Calculated properties

compound & symmetry & case & method & remark & result \\
\hline
a-Si$_{3}$N$_{4}$ with an areal density of 4.3 per nm² for NH$_{2}$ and 4.3 per nm² for NH & - & reaction RuO4 → RuO4* (in which the surface's Si-N bond parts) at a full inhibitor layer of trichloro(propyl)silane (bound by Si(nPr)Cl3 + H* → SiC3H7Cl2* + HCl; 2.6 per nm²), 1.16 nm² supercell, gas pressure 10 Pa & transition-state theory on rev-vdW-DF2//r2SCAN+rVV10 & not checked against measurements; from a constrained structure, not a true saddle; its edge-sharing tetrahedra may be unusually reactive; its electronic state is in doubt; one patch of a glass that a learned potential made; the final products' energy is unknown; the slab has a lower form; with estimated vibrations & log10 of the net rate per site in s⁻¹ at 150 °C, ignoring competing reactions -44.8; log10 of the net rate per site in s⁻¹ at 250 °C, ignoring competing reactions -36.1; log10 of the net rate per site in s⁻¹ at 350 °C, ignoring competing reactions -30.1 \\
β-gallium sesquioxide & C2/m & Ga$_\text{i}$, total magnetic moment 0 μB for q = +3 and 1 μB for q = +2 & DFT-HSE06 & one charge is never the lowest (negative U); such energies were too low in their lab check & vertical defect-to-conduction-band transition energy, initial charge +2 2.14 eV \\
palladium & Fm$\bar{3}$m & (111) intrinsic stacking fault, ε$_{zz}$ = −3% (z ∥ plane normal), enthalpy at the corresponding fixed σ$_{zz}$ & LDA on r2SCAN geometries & not checked against measurements & planar fault energy 220 mJ/m² \\
HBr* → Br* + H* on N-precovered Mo(110) (8.0 N/nm²) & - & lateral cell area: 1.12 nm² & r2SCAN+rVV10//rev-vdW-DF2 & the same calculation in rev-vdW-DF2 missed its lab check on clean surfaces' barriers; the layer rearranges into a higher form than its reference, and a lower one may exist; the barrier may be far too high, as the top wasn't joined to the reactant; no saddle, as the path falls straight to the products & barrier along the proposed path, relative to the adsorbed reactant 0.47 eV; peak energy of the proposed pathway relative to the adsorbed products at infinite separation 1.92 eV \\
orthorhombic tritantalum pentanitride & - & H$_\text{i}$, atoms exchanged with reservoirs of the pure elements & rev-vdW-DF2 with HSE06 band edges & a lower state may be missing; not checked against measurements & formation energy ΔE$_{f}$ with the Fermi level at the center of the bandgap -0.30 eV; most stable charge state with the Fermi level at midgap 1 e \\
rutile-structured TiO$_{2}$ with 2 aluminum substituted for titanium and 1 missing oxygen atom per 8 formula units & - & film orientation: (101), strain: 50% of that for lattice match to MoO$_{2}$, configuration: lowest-energy found, space group: P1, axes: ideal rutile & DFT-PBEsol & the same calculation in r2SCAN+rVV10 missed its lab check; the cell is polar, so this may be a frozen ferroelectric's response; r2SCAN+rVV10 missed a lab check of how strain shifts anatase's soft mode; undoped rutile TiO2 comes out much too soft & soft-mode frequency along the a axis 239 cm-1; b-axis soft-mode frequency 239 cm-1; soft TO mode frequency for E ∥ c 124 cm-1; a-axis soft-mode contribution normalized to the a-axis ionic dielectric constant 0.11; soft-mode dielectric strength normalised to the sum over all polar phonons (E ∥ b) 0.10; fractional soft-mode contribution to ε$_{ion}$ along c 0.67 \\
the aqueous reaction HF + GeH2(OH)(SiH3) → H2 + GeHF(OH)(SiH3) & - & undissociated molecules at 1 mol/L in pure water, no explicit solvent & DLPNO-CCSD(T)/CBS//B3LYP-D4 plus ωB97M-V/SMD solvation & checked against only a few measurements; the continuum hydrates HF too weakly & reaction Gibbs energy Δ$_{r}$G at 25 °C -44.7 kJ/mol \\
wurtzite zinc monoxide & - & nearest-neighbor V$_\text{Zn}$–Cu$_\text{Zn}$ pair, charge +1, spin 2, about C1 symmetry, nucleus: Cu with 4 O at 1.82 to 1.94 Å, part of the defect and with the most spin & DD-PBE0 on HSE06 geometries & transition-metal guests' couplings missed their lab check; the ground state is unsure; sensitive to the k-mesh; much of the isotropic part may be the PAW potential's error; the orbital term is left out, and may be large & A$_{iso}$(⁶³Cu) -122 MHz \\
clean (0001) surface of ruthenium & - & band of the symmetric C-H stretch of CH3 bonded to N (4 modes per cell) at the reacting site after the step Hf(NMe2)4 → Hf(NMe2)3* + NMe2*, A$_{cell}$ = 1.0 nm² & rev-vdW-DF2 & the product may have lower forms & average length of the stretching bonds 1.113 Å \\
OH-covered a-SiO$_{2}$ with 4.1 OH nm⁻² & - & reaction O-H* + SiHCl3 → O-SiHCl2* + HCl (first ligand exchange), lateral cell area of 1.45 nm² & r2SCAN+rVV10 & one patch of a glass that a learned potential made & lower bound on the size of the imaginary frequency along the reaction coordinate at the TS 75 cm-1 \\
rutile-structured TiO$_{2}$ with 1 calcium substituted for titanium and 1 missing oxygen atom per 8 formula units & - & space group Cm, lowest-energy configuration sampled, fully relaxed at zero pressure, a ≤ b in the parent rutile frame & DFT-PBEsol & not checked against measurements; undoped rutile TiO2 comes out much too soft; includes local shifts around the defects & mean Ti polar displacement along the a axis 0.015 Å; mean Ti polar displacement along the b axis 0.015 Å; average c-axis polar displacement of titanium atoms 0.007 Å; polarization estimated from nominal ionic charges 1.5 μC/cm2 \\
AlMeCl2 adsorbed on bare W(110) & - & coverage 0.88 × 10¹⁴ cm⁻², molecular state & r2SCAN+rVV10 & this method missed its lab check; counts from the monomer, though the vapour can be largely dimers; at best metastable, as a reacted form is lower in r2SCAN+rVV10 & binding energy to the surface (negative if bound) -2.65 eV \\